According to DFT-r2SCAN, (0001) cleavage through a layer of substitutional W on Ru sites in ruthenium metal (Ru) (space group P6₃/mmc) (Γ_W = 3.95 nm⁻² (1 per 4 primitive 2D cells), cell charge q = 0, cleaved between atomic planes spaced by 2.13 Å) has a rigid-body separation energy E_sep at a crack opening of 2.2 Å of 5.539 J m⁻² and an unrelaxed cleavage energy at full separation of 6.056 J m⁻².